Calculated properties

NaBTeO5 (Pna21)
functional: r2SCAN
net spin moment: 0.00 μB per atom

Sc2MoO6 (P2/c), interstitial F
functional: r2SCAN, against HSE06's band edges
donor level below the CBM: 1.65 eV
defect acceptor level above the valence band edge: 2.21 eV
deepest defect level measured from the nearest band edge: 1.65 eV

(102) Pt₁₁Ge₆ surface (Amm2, orthorhombic)
functional: PBEsol
surface energy: 1.37 J/m2

IrIn2 (Fddd)
functional: r2SCAN
V/N: 20.0 Å³ per atom

LaPt3Se4 (Pm-3n)
functional: LDA
density ρ: 10.36 g/cc
energy relative to the most stable decomposition products: 102 meV/atom
electronic DOS g(EF): 0.47 per eV per atom

B-vanadia (C2/c, monoclinic)
functional: r2SCAN+rVV10
density ρ: 4.29 g/cc
energy relative to the most stable decomposition products: 25 meV/atom
cohesion energy: 5.93 eV per atom
measured: V2O5 (Pmmn): cohesive energy = 5.6292 eV per atom (0 K); V2O5 (shcherbinaite, Pmmn): density = 3.36 g/cm³ (synthetic)

Th₃PaC₄ (C2/m, monoclinic)
functional: r2SCAN+rVV10
density ρ: 10.98 g/cc
energy relative to the most stable decomposition products: 0 meV/atom
cohesion energy: 7.57 eV per atom
electronic DOS g(EF): 0.46 per eV per atom

LiMn₅N₆ (C2/m, monoclinic)
functional: r2SCAN
maximum magnetic moment on an individual atom: 3.25 Bohr magnetons
μ_0M_s: 0.00 T
modulus of the electron spin polarization P(EF): 0.00 %
energy of the lowest non-ferromagnetic order relative to the ferromagnetic state: -81 meV per magnetic atom

Sc₈V₇O₂₈(NO₄) (I-42m, tetragonal)
functional: HSE06
computed energy band gap: 4.05 eV

HgZn₂BeTe₄ (I-42m, tetragonal)
functional: G0W0 with spin-orbit coupling
computed energy band gap: 1.93 eV

Rb₂CuVSe₄ (Fddd, orthorhombic)
functional: r2SCAN+rVV10
density ρ: 4.35 g/cc
energy relative to the most stable decomposition products: -18 meV/atom
cohesion energy: 3.76 eV per atom

CsHf6Te2 (Cmce)
functional: r2SCAN+rVV10
remark: the magnetic order is undecided
maximum magnetic moment on an individual atom: 0.06 Bohr magnetons
μ_0M_s: 0.02 T
modulus of the electron spin polarization P(EF): 11 %
energy of the lowest non-ferromagnetic order relative to the ferromagnetic state: 0.4 meV per magnetic atom

Ca₃₃Mn₄GeO₃₈ (R3, rhombohedral)
functional: r2SCANh
heat of formation: -3.01 eV per atom

YWN₃ (Pna2₁, orthorhombic)
functional: HSEsol
V/N: 11.7 Å³ per atom

Nb₃Cu₂Tl₂ (P4/mmm, tetragonal)
functional: r2SCAN+U
shear modulus of elasticity: 24 GPa
E: 67 GPa

(111) cubic dysprosium digermanate surface
functional: r2SCAN
remark: may be polar
surface energy: 1.78 J/m2